* hexagonal InZnLi (No. 194): r2SCAN volume 18.6 Å³/atom
* orthorhombic SnAc2Te4Se3 (No. 38): r2SCAN+rVV10 density 7.08 g/cm³, energy above competing phases 47 meV/atom, cohesive energy 4.15 eV/atom, states at Fermi level 0.18 per eV per atom